DFT results

When Cu Σ5 (001) twist GB (fcc) with Ge (solute concentration at the boundary of 1 atom/0.64 nm²) is calculated with GGA-PBEsol (remark: the same calculation in r2SCAN missed its lab check), the E_seg,min (from a bulk Cu substitutional site, negative if bound) is -0.25 eV.